First-principles data

compound	space group	system	theory	remark	result
Si-substituted InAlP₂ (P-4m2, 6.25% of In atoms replaced, dopant density 6.8×10²⁰ cm⁻³)	-	ordered alloy phase, periodic dopants in the neutral charge state, undoped r2SCAN lattice vectors, spin-orbit effects omitted	TASK on r2SCAN geometries	the same calculation in HSE06 missed its lab check; the band is ill-defined at some k-points; the sampled k-points may miss some valleys	Fermi level relative to the valence band maximum 2.644 eV; optical m* for n-type carriers 0.498 m_e; unscreened plasma frequency 1.37 eV
Mo(110) with half a monolayer of O adsorbed at three-fold hollows in a (2×1) pattern	-	surface Mo atom (bonded to H, 2 O and 10 Mo; 1.1 Å below the adsorbate-free surface's top heavy atom) beside reacted SiH2(NEt2)2 (split into C8H21N2Si (on O) and H (on Mo)), θ = 0.55 nm⁻²	r2SCAN on r2SCAN+rVV10 geometries	other products may be lower	Bader atomic charge q(Mo) in the electronic ground state 0.61 e; Mo Bader charge (core-hole state, incl. hole charge) 0.15 e
β-Ga2O3	C2/m	Rh on Ga's site, on the Ga site with 6 O neighbours at a mean 2.00 Å, net spin 1 μB at charge +1 and 0 μB at charge 0	r2SCAN	such values missed their lab check	Franck–Condon energy E_FC in final charge state +1, from the ground-state geometry of initial charge state 0 0.66 eV; S_HR in charge state +1, from the geometry of charge state 0 11; accepting-mode phonon energy ħΩ for charge state +1, along the +1/0 configuration coordinate 49 meV; Franck–Condon energy E_FC in final charge state 0, from the ground-state geometry of initial charge state +1 0.69 eV; S_HR in charge state 0, from the geometry of charge state +1 12; accepting-mode phonon energy ħΩ for charge state 0, along the +1/0 configuration coordinate 50 meV
amorphous In2O3	-	In atom (with a share of the trapped electrons; neighbours O at 2.16, 2.22, 2.27 and 2.33 Å; nearest metal In at 2.83 Å; 3.34 Å from the defect) at interstitial H (charge -1; as a hydroxyl; nearest metals In at 2.5 Å, In at 2.6 Å, In at 2.8 Å, In at 2.8 Å and In at 3.0 Å)	r2SCAN	such values missed their lab check, which had only other elements; a learned potential made the glass; it may ionize in a larger cell; metals trap two of the electrons, and in HSE06 such forms are almost never as stable as charge +1; includes a lasting rearrangement of the glass	¹¹⁵In C_Q -206 MHz; asymmetry η_Q of the quadrupole coupling tensor 0.35